Computed values

With r²SCAN, we obtain for the Ni-Ag-Al compound Ni₄AgAl₅ (P4/mmm, #123) a density of states within about 0.2 eV of the Fermi level of 0.357 states/eV per atom.
Calculations on the (110) surface plane of Pd-Au-Sn compound Pd₄AuSn (C2/m, #12) (7.1 Å film) with GGA-PBEsol (remark: doubtful) yield a density of states within about 0.2 eV of the Fermi level of 0.535 states/eV per atom.
With PBEsol+SOC, we obtain for a thin film exposing the (001) face of Co-Ni-Al compound CoNi₂Al₂ (about 7 Å thick (on the ordered crystal's own axes)) a density of states within about 0.2 eV of the Fermi level of 0.664 states/eV per atom.
With GGA-PBEsol, we obtain for the (100) surface plane of nickel gallium phosphide Ni₇GaP₂ (I4/mmm, #139) (7.2 Å film) a density of states within about 0.2 eV of the Fermi level of 0.644 states/eV per atom.
Calculations on a sheet of NbS2 (R3m) (4 layers) with HSE06+D3(BJ) yield a density of states within about 0.2 eV of the Fermi level of 0.529 states/eV per atom.
With r²SCAN, we obtain for the (10-10) surface plane of Mn-Rh-Pt compound Mn₃Rh₂Pt (P-3m1, #164) (3.7 Å film) a density of states within about 0.2 eV of the Fermi level of 0.628 states/eV per atom, a spin polarisation near the Fermi level of 19.08 % and a largest spin moment on one atom of 4.345 μB.
Calculations on K₂BF₆ (Cm, #8) with TM yield a density of states within about 0.2 eV of the Fermi level of 0.466 states/eV per atom.
With DFT-LDA, we obtain for the (10-10) surface plane of tin bismuth telluride Sn₃BiTe₄ (R-3m, #166) (6.6 Å film) a density of states within about 0.2 eV of the Fermi level of 0.308 states/eV per atom.
Calculations on the Sc-Zr-Ru compound ScZr₃Ru₄ (R-3m, #166) with r2SCAN+SOC yield a density of states within about 0.2 eV of the Fermi level of 0.279 states/eV per atom.
With r²SCAN, we obtain for the (11-20) surface plane of Ti-Ta-Mo compound Ti₆Ta₂Mo (P-3, #147) (11.8 Å film) a density of states within about 0.2 eV of the Fermi level of 1.206 states/eV per atom.
Calculations on the (110) surface of Fe2CoPtNi2 (P4mm) (3.6 Å film) with HSE yield a density of states within about 0.2 eV of the Fermi level of 0.267 states/eV per atom, a spin polarisation near the Fermi level of -21.21 % and a largest spin moment on one atom of 3.299 μB.
With vdW-DF3-opt2, we obtain for a thin film exposing the (010) face of hafnium sulfide Hf₂S₃ (about 11 Å thick) a density of states within about 0.2 eV of the Fermi level of 0.422 states/eV per atom.
Calculations on the (010) surface plane of Ca-Zn-In compound Ca₂Zn₃In (Cm, #8) (9.1 Å film) with HSE yield a density of states within about 0.2 eV of the Fermi level of 0.488 states/eV per atom.
Calculations on the (110) surface of HfPdCu (I4mm) (9.5 Å film) with AM05 yield a density of states within about 0.2 eV of the Fermi level of 0.500 states/eV per atom.
With GGA-PBEsol, we obtain for a thin film exposing the (001) face of Rb (about 11 Å thick, with In for the outermost Rb) (remark: doubtful) a density of states within about 0.2 eV of the Fermi level of 1.020 states/eV per atom.
With r²SCAN, we obtain for a thin film exposing the (100) face of HfGeTe (about 10 Å thick, with Pb for the outermost Ge) a density of states within about 0.2 eV of the Fermi level of 0.307 states/eV per atom.
Calculations on a thin film exposing the (100) face of strontium palladium silicide SrPd₄Si₄ (about 8 Å thick (on the ordered crystal's own axes), with Pt for the outermost Pd) with SG4 yield a density of states within about 0.2 eV of the Fermi level of 0.351 states/eV per atom.
Calculations on the (110) surface plane of cobalt gallium germanide Co₄Ga₃Ge (P4/mmm, #123) (10.0 Å film) with r²SCAN (remark: doubtful) yield a density of states within about 0.2 eV of the Fermi level of 0.389 states/eV per atom, a spin polarisation near the Fermi level of -26.46 % and a largest spin moment on one atom of 1.183 μB.
With r2SCAN+SOC, we obtain for the (110) surface plane of Sc-Zr-Pt-Pd compound ScZrPtPd (F-43m, #216) (7.0 Å film) a density of states within about 0.2 eV of the Fermi level of 0.608 states/eV per atom.
With r²SCAN, we obtain for a free-standing 2D crystal of NbMo₂S₂Se₄ (Cm, #8) (1 layer) a density of states within about 0.2 eV of the Fermi level of 0.448 states/eV per atom.
With HSEsol, we obtain for the (10-10) surface plane of Sc-Pt-Ag compound Sc₃Pt₂Ag₃ (P-62m, #189) (18.8 Å film) a density of states within about 0.2 eV of the Fermi level of 0.533 states/eV per atom.
With GGA-PBEsol, we obtain for the (10-10) surface plane of Ti-Nb-Zn compound TiNb₂Zn₆ (P6/mmm, #191) (18.9 Å film) a density of states within about 0.2 eV of the Fermi level of 0.735 states/eV per atom.
With r²SCAN, we obtain for the (010) surface plane of zirconium cobalt germanide Zr₂CoGe₂ (C2/m, #12) (5.9 Å film) a density of states within about 0.2 eV of the Fermi level of 0.970 states/eV per atom.
With GGA-PBEsol, we obtain for the (10-10) surface of Y3Ir2NiAl3 (P-62m) (17.9 Å film) a density of states within about 0.2 eV of the Fermi level of 0.690 states/eV per atom.